{"compound": "Au-for-Ti substitution in amorphous TiSi", "system": "averaged over the different sites", "method": "PBEsol on r2SCAN geometries", "remark": "not checked against measurements; a learned potential made the glass", "E_f of the substitutional defect relative to bulk Au and bulk Ti [eV]": 1.26}